carbon migrating along a path of two O-substituting CH<sub>2</sub> units joined by Si⁴⁺ at the interface between (110) silicon and SiO<sub>2</sub> (model D, around site 28, with Si–O–Si angles of 158° and 135°) by PET-MAD (a learned potential) => hop reaction energy (E<sub>FS</sub> − E<sub>IS</sub>) 0.474 eV, E<sub>m</sub> 4.41 eV
C diffusing in amorphous SiO<sub>2</sub> by the O-Si⁴⁺-O pathway (model B, site 140, Si-O-Si bond angles of 164° and 145°) by r2SCAN (CP2K, relaxed) => hop reaction energy (E<sub>FS</sub> − E<sub>IS</sub>) 0.0656 eV, E<sub>m</sub> 0.69 eV
Si hopping along O-Si⁴⁺-O in amorphous SiO2, model A (around 79: Si-O-Si 137° and 138°) at +2.0% strain by r2SCAN (VASP, on a learned potential's structure) => hop reaction energy (E<sub>FS</sub> − E<sub>IS</sub>) -0.153 eV, E<sub>m</sub> 2.05 eV
B migration along Si²⁺-O-Si⁴⁺ at the Si(001)/SiO<sub>2</sub> interface under -1.2% strain (model B, across site 21, Si-O-Si angle 150°) by r2SCAN (VASP, on a learned potential's structure) => hop reaction energy (E<sub>FS</sub> − E<sub>IS</sub>) 0.192 eV, E<sub>m</sub> 0.43 eV
Zr diffusion hop via Si⁰–Si³⁺–O at the strained SiO<sub>2</sub>/Si(001) interface (ε = -1.5%, model B, entry 5: d(Si–Si) = 2.34 Å, ∠Si–O–Si = 137°) by PET-MAD (a learned potential) => hop reaction energy (E<sub>FS</sub> − E<sub>IS</sub>) -0.654 eV, E<sub>m</sub> 0.202 eV
B jump in charge state +1 along Si(0)–Si(III)–S (O replaced by S) at the SiO<sub>2</sub>/Si(110) interface (structure E, entry 1, Si–Si = 2.34 Å, Si–O–Si = 115°) strained by -3.0% by PET-MAD (a learned potential) => hop reaction energy (E<sub>FS</sub> − E<sub>IS</sub>) 0.239 eV, E<sub>m</sub> 1.04 eV
O jump along Si(0)–Si(II)–SiH<sub>2</sub> (one O replaced by SiH<sub>2</sub>) in model F of a thick interface between Si(001) and SiO<sub>2</sub> (case 52, Si–Si distance 2.33 Å, Si–O–Si angle 155°) strained by +1.3% by PET-MAD (a learned potential) => hop reaction energy (E<sub>FS</sub> − E<sub>IS</sub>) -0.309 eV, E<sub>m</sub> 2.09 eV
boron atom migrating via Si⁰–Sn–O, where tin replaces Si³⁺, in model A of the Si(110)–SiO<sub>2</sub> interface (entry no. 1, Si–Si distance 2.33 Å, Si–O–Si angle 125°) by PET-MAD (a learned potential) => hop reaction energy (E<sub>FS</sub> − E<sub>IS</sub>) -1.59 eV, E<sub>m</sub> 0.591 eV
N diffusion along the Si¹⁺–B–P path (B substituting for O and P for Si³⁺) in Si(001)/SiO<sub>2</sub> interface model B (across site 31, Si–O–Si bond angle 167°) at a strain of +8.5% by PET-MAD (a learned potential) => hop reaction energy (E<sub>FS</sub> − E<sub>IS</sub>) -0.691 eV, E<sub>m</sub> 2.44 eV
O migration along the Pb–Si²⁺–CH<sub>2</sub> path at the Si(001)/SiO<sub>2</sub> interface, with Pb replacing Si⁰ and CH<sub>2</sub> replacing a host O atom (model A, entry 45, Si–Si bond length 2.34 Å, Si–O–Si angle 144°) by PET-MAD (a learned potential) => hop reaction energy (E<sub>FS</sub> − E<sub>IS</sub>) 0.494 eV, E<sub>m</sub> 2.42 eV
Ge atom migrating along Si(0)–Si(II)–O in Si(001)–SiO<sub>2</sub> interface model A (entry 3, 2.40 Å Si–Si bond, 126° Si–O–Si angle) strained by +5.0% by PET-MAD (a learned potential) => hop reaction energy (E<sub>FS</sub> − E<sub>IS</sub>) 0.249 eV, E<sub>m</sub> 1.01 eV
O hopping along O-Si⁴⁺-O at a Si(001)/SiO2 interface, model B (around 9: Si-O-Si 137° and 151°) by PET-MAD (a learned potential) => hop reaction energy (E<sub>FS</sub> − E<sub>IS</sub>) 0.0953 eV, E<sub>m</sub> 1.05 eV